| formula | symmetry | system | functional | density of states within about 0.2 eV of the Fermi energy [states/eV per atom] | average electron speed at the Fermi level [10⁵ m/s] |
|---|---|---|---|---|---|
| HfRh$_2$Zn | Pmmm | in the TaRh$_2$Zn lattice | DFT-HSE06 | 0.235 | 6.472 |